{"compound": "cubic Cu (copper)", "space_group": "#225", "system": "substitutional gold impurity (Au_Cu), 1 in 27", "method": "DFT (r2SCAN)", "remark": "doubtful: it includes the strain energy of another functional's geometry", "substitution energy E_sub [eV]": 0.00}